Simulation summary

Calculations on Mn3NTe (space group Pm-3m) with r2SCAN yield a net magnetization of 0.00 Bohr magnetons per atom. With HSE06, we obtain for KTlF4 (space group P3121) a formation energy of -2.23 eV/atom. With r2SCAN, we obtain for Fe6Al2C (space group Fm-3m) a largest atom-resolved magnetic moment of 2.39 μB, a spontaneous magnetization of 0.00 T, a magnitude of the spin polarisation of the Fermi-level density of states of 0.0 % and a min(E_non-FM) − E_FM of -5 meV per magnetic atom. With r²SCAN+rVV10, we obtain for ReOCl4 (space group I4) a net magnetization of 0.00 Bohr magnetons per atom. With r2SCAN, we obtain for Mo3Se3I (space group R-3) a computed VBM–CBM gap of 0.00 eV. With PBE, we obtain for Nb2Ni2RuSi4 (space group Cmce) a net magnetization of 0.00 Bohr magnetons per atom. Calculations on CsAlAs2S5 (space group C222_1) with r²SCAN+rVV10 yield a formation energy of -0.76 eV/atom. With PBE, we obtain for Fe3As (space group Pm-3m) a crystallographic density D_x of 7.98 g/cc, an energy relative to the most stable decomposition products of 122 meV per atom, an energy of cohesion of 4.41 eV/atom and a density of states at the Fermi level of 0.82 per eV per atom.